Simulation summary

According to DFT-LDA, orthorhombic ordered Sn0.5Si0.5O2 (Cmmm, no. 65) has a volume of 10 Å³/atom.
According to DFT (PBEsol), orthorhombic ordered Ta0.125Nb0.875C (Fmm2, no. 42) has a density of 8.489 g/cm³, a mean distance to the nearest neighbour of 2.254 Å, a lattice constant a of 6.055 Å, a lattice constant b of 11.43 Å, a lattice constant c of 10.49 Å and a mean distance from the C site to its 6 nearest neighbours of 2.257 Å.
At the r2SCAN meta-GGA level, orthorhombic K3CuFeO4 (Cmcm, no. 63) shows a largest spin moment on one atom of 2.740 μB.
According to DFT (PBE), LaScNiO4 (I4mm) (at 4 GPa) has a density of states within about 0.2 eV of the Fermi level of 0.262 states/eV per atom, a spin polarisation near the Fermi level of -60.37 % and a largest spin moment on one atom of 0.390 μB.
According to DFT (PBEsol), rhombohedral ordered K0.5Li0.5TaO3 (R32, no. 155) has a hole mass (harmonic mean over directions) of 2.115 m_e.
At the PBE+D3+SOC level, Ag3Cu3Al2 (R-3m) (-3.6% biaxial strain in the (0001) plane) (remark: doubtful: the k-mesh, or the interpolation on it, may be too coarse) shows a density of states within about 0.2 eV of the Fermi level of 0.265 states/eV per atom.
According to DFT-LDA, monoclinic RuNi3Ge2Si2 (Pm, no. 6) (-3% isotropic strain within the (001) plane) has a density of states within about 0.2 eV of the Fermi level of 0.239 states/eV per atom.
According to SCAN, orthorhombic NaTa3O8 (Pmmn, no. 59) (remark: doubtful) has a hole mass (harmonic mean over directions) of 2.671 m_e.
According to DFT (PBEsol), monoclinic ordered Na0.5Li0.5Pd3 (C2/m, no. 12) (-1% isotropic strain within the (001) plane) has a density of states within about 0.2 eV of the Fermi level of 1.183 states/eV per atom, an energy relative to the unstrained cell of 1.579 meV/atom and a mean in-plane stress, positive in tension of -1.603 GPa.
At the PW91 level, rhombohedral Li2TiWO6 (R3, no. 146) shows a bulk modulus of 87 GPa.
According to DFT (PBEsol), rhombohedral ordered Sc0.75Al0.25N (R-3m, no. 166) (-2.4% axial strain along [0001] at fixed cross-section) has a mean distance to the nearest neighbour of 2.159 Å, a shortest distance from Al to its first shell of neighbours of 2.097 Å and a longest distance from Al to its first shell of neighbours of 2.100 Å.
According to DFT-LDA, orthorhombic ordered Hf0.25Zr0.5Ti0.25O2 (Cmm2, no. 35) (-3% isotropic strain within the (001) plane) has a calculated smallest direct gap of 2.568 eV.